| compound | space group | system | functional | remark | step dipole per period along the edge (positive values lower the work function) [D] |
|---|---|---|---|---|---|
| Co (cobalt) | P63/mmc, hexagonal | step edge parallel to [-12-10] between (10-10) terraces, monolayer-high step on the unreconstructed (30-31) vicinal surface, 11.9 Å wide terraces with closely spaced top two planes, edge termination second lowest in PBEsol energy, with 6-fold coordinated Co as its least coordinated atom | r2SCAN+rVV10 on rescaled PBEsol geometries | such dipoles came out smaller than the few measured ones | 0.237 |
| Ni | Fm-3m | step along [011] on the (100) surface, unreconstructed, one layer high, from the vicinal (5 -1 1) surface with terraces 6.1 Å wide | RPBE on rescaled PBEsol geometries | such dipoles came out smaller than the few measured ones | 0.073 |
| TiN (titanium nitride) | Fm-3m, cubic | triangular-microfaceted close-packed step (B step) between Ti-terminated (111) terraces, unreconstructed single-layer step, (331) vicinal, 6.0 Å terraces, lowest-energy PBEsol edge termination at midway chemical potentials, least-coordinated atom Ti with 3 neighbours, 0.67 excess N atoms per period relative to bulk and terraces | r2SCAN+rVV10 on rescaled PBEsol geometries | run without spin, though a magnetic state lies lower; such dipoles came out smaller than the few measured ones | 0.467 |